DFT results

| formula | case | functional | remark | result |
|---|---|---|---|---|
| pristine C54-TiSi2(001) | reaction Hf(MeCp)2Me(OMe) → Hf(MeCp)2Me* + OMe* (Hf(MeCp)2Me(OMe) = methoxo(methyl)bis(methylcyclopentadienyl)hafnium), 1.57 nm² cell, gas at 10 Pa | transition-state theory on optB88-vdW//r2SCAN+rVV10 | r2SCAN+rVV10 missed its lab check on sticking probabilities; a lower, reacted state exists; the saddle may be that of another motion; the slab has a lower form | log10 of the first-order rate constant for reaction of the adsorbed species, in s⁻¹, at 250 °C 10.4 |
| amorphous HfO2 surface with an OH density of 6.7 nm⁻² | reaction [C4H9S]* + HfCpCl3 → Cl* + [C4H9S]Hf(C5H5)Cl2 (HfCpCl3 = trichloro(cyclopentadienyl)hafnium) at a full inhibitor layer of butanethiol (bound by BuSH + OH* → C4H9S* + H2O; 3.3 per nm²), less one molecule per cell,, 1.19 nm² cell, gas at 10 Pa | transition-state theory on optB88-vdW//r2SCAN+rVV10 | not checked against measurements; an unconfirmed saddle; one patch of a glass that a learned potential made; with estimated vibrations | log10 of the first-order rate constant for reaction of the adsorbed species, in s⁻¹, at 250 °C -1.3 |
| W(110) (clean surface) | reaction [C4H9S]* + Al(iBu)3 → iBu* + [C4H9S]Al(iBu)2 (Al(iBu)3 = triisobutylaluminium) at a full inhibitor layer of butanethiol (bound by BuSH → C4H9S* + ½ H2; 6.1 per nm²), 1.48 nm² cell, gas at 10 Pa | transition-state theory on optB88-vdW//r2SCAN+rVV10 | not checked against measurements; an inhibitor lifts off the surface, over an unknown barrier; from a constrained structure, not a true saddle; with estimated vibrations | log10 of the first-order rate constant for reaction of the adsorbed species, in s⁻¹, at 250 °C -41.1 |
| amorphous SiO2 with 4.1 OH per nm² | reaction O-[C3H9Si]* + Ru(EtCp)(NC4H4) → O-Ru(NC4H4)* + [C3H9Si]EtCp (Ru(EtCp)(NC4H4) = (ethylcyclopentadienyl)(pyrrolyl)ruthenium) at a full inhibitor layer of (dimethylamino)trimethylsilane (bound by SiMe3(NMe2) + H* → SiC3H9* + C2H7N; 2.8 per nm²), 1.45 nm² cell, gas at 10 Pa | transition-state theory on HSE06-D3(BJ)//r2SCAN+rVV10 | not checked against measurements; from a constrained structure, not a true saddle; one patch of a glass that a learned potential made; the slab has a lower form; with estimated vibrations | log10 of the first-order rate constant for reaction of the adsorbed species, in s⁻¹, at 250 °C -34.3 |
| clean TiN(100) | reaction [C8H17O3P]H* + Ru(EtCp)2 → [C8H17O3P]Ru(EtCp)* + EtCpH (Ru(EtCp)2 = bis(ethylcyclopentadienyl)ruthenium) at a full inhibitor layer of octylphosphonic acid (bound by OctPO3H2 → PC8H18O3* + ½ H2; 5.0 per nm²), less one molecule per cell,, 1.78 nm² cell, gas at 10 Pa | transition-state theory on optB88-vdW//r2SCAN+rVV10 | not checked against measurements; a lower path may exist; from a constrained structure, not a true saddle; its electronic state is in doubt; with estimated vibrations | log10 of the first-order rate constant for reaction of the adsorbed species, in s⁻¹, at 250 °C -57.5 |
| bare Cu(111) | reaction [CH3O3S]* + Ru(tmm)(CO)3 → [CH3O3S]Ru(tmm)(CO)2* + CO (Ru(tmm)(CO)3 = tricarbonyl(trimethylenemethane)ruthenium) at a full inhibitor layer of methanesulfonic acid (bound by MeSO3H → CH3SO3* + ½ H2; 5.4 per nm²), less one molecule per cell,, 1.48 nm² cell, gas at 10 Pa | transition-state theory on rev-vdW-DF2//r2SCAN+rVV10 | not checked against measurements; the reference layer relaxed to a lower form; with estimated vibrations | log10 of the first-order rate constant for reaction of the adsorbed species, in s⁻¹, at 250 °C -3.8; Arrhenius activation energy for desorption of the gaseous product at 250 °C 0.26 eV; decadic logarithm of the rate constant for release of the gaseous product from the surface in s⁻¹ at 250 °C 12.0; log10 γ (γ = reaction probability per collision) at 250 °C -18.2 |
| Ru(0001) (clean surface) | reaction Hf(NMe2)4 → Hf(NMe2)3* + NMe2* (Hf(NMe2)4 = tetrakis(dimethylamido)hafnium) at a full inhibitor layer of 1,2-ethanedithiol (bound by ethanedithiol → C2H5S2* + ½ H2; 3.2 per nm²), less one molecule per cell,, 1.57 nm² cell, gas at 10 Pa | transition-state theory on optB88-vdW//r2SCAN+rVV10 | not checked against measurements; an unconfirmed saddle; the inhibitors move aside, over an unknown barrier; with estimated vibrations | log10 of the first-order rate constant for reaction of the adsorbed species, in s⁻¹, at 250 °C -1.6 |